First-principles data

r²SCAN-D4//ωB97X-D3(BJ) predicts that the RuF + Cl⁺ + 2e⁻ channel in the electron ionization of gas-phase RuFCl (remark: not checked against measurements) has a thermodynamic energy threshold E_thr at 0 K of 17.53 eV. HSE06 hybrid DFT predicts that the point defect P_Si in β-Si3N4 (charge -2, spin 1/2, about C1 symmetry, nucleus: Si with 4 N at 1.73 to 1.74 Å, 5.55 Å from the atom with the most spin) (remark: this charge is never the stable one; the isotropic part lacks core polarization) has an A_iso(²⁹Si) of -5.55 MHz and an axial spin-dipolar term b of the ²⁹Si A-tensor (A∥ = a_iso + 2b) of -0.20 MHz. optB88-vdW//r²SCAN+rVV10 gives bis(cyclopentadienyl)dimethylhafnium adsorbed on methylated amorphous SiO2 as a model for SiOCH, with 2.8 Si–CH3 nm⁻² and 1.4 OH nm⁻² (1.45 nm² of surface per supercell) (remark: not checked against measurements; one patch of a glass that a learned potential made; the slab may have a lower form) a molecular adsorption energy (negative if bound) of -0.93 eV. r²SCAN-D4//PBE0-D3(BJ) predicts that the gas-phase reaction Mo(NEtMe)6 + H2O → Mo(NEtMe)5(OH) + HNEtMe (remark: not checked against measurements; the barrier from the reactants' complex may be much higher) has a single-step enthalpy barrier at 298 K from separated reactants of 170.9 kJ mol⁻¹. HSE06 on r²SCAN geometries gives a Ga atom (bonded to 5 O at 1.85 to 2.03 Å) (the lower in coupling of 2 such) in InGaZnO4 quenched into the amorphous state at 270 K ps⁻¹ (pristine, quenched model 3) (remark: such values missed their lab check; a learned potential made the glass) a C_Q(⁷¹Ga) of -19.0 MHz. r²SCAN+rVV10 gives one Ag atom on a free-standing 1H-MoSe2 sheet with a MoSe3 vacancy complex cut from the top side, three Se neighbours of the missing Mo being absent (at the transition state for crossing the sheet) a sheet deformation energy of 0.74 eV. BEEF-vdW on rev-vdW-DF2 geometries predicts that an ordered monolayer of the carboxylic acid C5H10O2 (R-COOH → RCOO* + H*, R = butyl, H* on a surface anion) on TiO2 (anatase, (101) surface, no adsorbates) (areal density 3.45 nm⁻², 2-molecule supercell) (remark: not checked against measurements) has a ΔE_rxn per molecule (vs uncoated surface + gas, negative if favourable) of -1.11 eV. r²SCAN-D4//ωB97X-D3(BJ) predicts that the dissociative attachment process e + SiFCl → Cl + SiF⁻ in the gas phase (remark: not checked against measurements) has a thermodynamic energy threshold E_thr at 0 K of 3.62 eV. PBEsol on rescaled r²SCAN geometries gives the C_i-H_i defect pair in CuAl2 (I4/mcm, tetragonal) (θ-phase supercell with 96 lattice sites) (remark: not checked against measurements; only an order of magnitude, with no vibrational entropy) a log₁₀ K_eq for the pairing reaction X + Y ⇌ XY at 100 °C (dilute limit, concentrations normalized per host atom) of 3.0 and a log₁₀ K_eq for the pairing reaction X + Y ⇌ XY at 400 °C (dilute limit, concentrations normalized per host atom) of 2.3. HSE06 hybrid DFT predicts that a Ga vacancy near the interface of Al2O3 on GaN(0001) (0.8 Å into the GaN from interface 1, the Ga face, (0001), of GaN against Al2O3, at a site bonded to 3 N + 1 O) (remark: one site in one model; the defect moves or rebonds away from this site; this method missed its lab check) has an isotropic part of the 14N hyperfine tensor at the atom with the largest spin, charge state +4 of 35.8 MHz. r²SCAN on HSE06 geometries predicts that Fe on In's site in bixbyite In2O3 (Ia-3) (charge +2, spin 3/2, on the In site with 6 O at a mean 2.18 Å, about S6 symmetry, nucleus: In with 6 O at 2.10 to 2.33 Å, 3.33 Å from the atom with the most spin, mean of 6 alike) has a spin-up minus spin-down electron count in the atom's Voronoi cell of 0.006 electrons. PW6B95-D3(BJ)//ωB97X-D3(BJ) gives the gas-phase oxidative addition WCp2 + CH4 → WH(CH3)Cp2 (remark: the same calculation in ωB97M-V missed its lab check on activation energies; strong spin-orbit coupling is left out) a ΔH‡ (298 K, triplet path, vs. separated reactants) of 166.8 kJ mol⁻¹. rev-vdW-DF2 gives the (111) RuSi surface (Pm-3m, cubic) (outer planes as cut: Si/Ru/Si/Ru at depths of 0.0/0.8/1.7/2.5 Å) (remark: not checked against measurements) an E_vac − E_F of 5.10 eV. ωB97M-V//ωB97X-D3(BJ) gives the gas-phase dissociation InF3(thf)⁺ (rearranged) → InF3⁺ + THF (thf: tetrahydrofuran) (remark: not checked against measurements) a fragmentation energy at 0 K of 4.63 eV. RPBE on r²SCAN+rVV10 geometries predicts that one Au adatom on free-standing monolayer 1H-MoS2 with three vacant S columns around one ring (remark: not checked against measurements; leaving the opening costs more) has an E_b for penetration through the sheet, from the landing site of 1.94 eV. DD-PBE0 gives F-doped amorphous In-Zn-O (one F_O, In:Zn = 1:5) (replacing O that was bonded to Zn at 1.96, 1.99, 2.01 and 2.09 Å, Fermi energy at the conduction band edge, with respect to ½F2 and ½O2) (remark: a learned potential made the glass; not checked against measurements; one site in one model; includes a lasting rearrangement of the glass) an energy of formation for charge state -1 of 0.60 eV.